{"compound": "Co35Ti65 (amorphous)", "system": "melt-quenched, begun with parallel moments", "method": "PBEsol", "remark": "a learned potential made the glass", "electronic density of states at the Fermi energy [states/(eV atom)]": 1.1}
{"compound": "Al3Sc", "space_group": "Pm-3m", "system": "random substitution of aluminum by antimony, 12.0 per 100 lattice sites, or 16% of the Al sites", "method": "PBEsol", "N(EF) [states/(eV atom)]": 0.43}